Computed values

formula; system; theory; nearest-neighbour distance from the molecule's H to inhibitor F [Å]; vertical distance of the precursor's Ru above the undisturbed layer's highest heavy atom [Å]; total Bader charge of the adsorbed molecule [e]
bare Ru(0001); "bis(ethylcyclopentadienyl)ruthenium adsorbed on a full inhibitor layer of hexafluoroacetylacetone (enol) (bound by Hhfac → C5HO2F6* + ½ H2; 2.5 per nm²), 1.57 nm² cell"; r2SCAN+rVV10; 2.51; 1.5; 0.28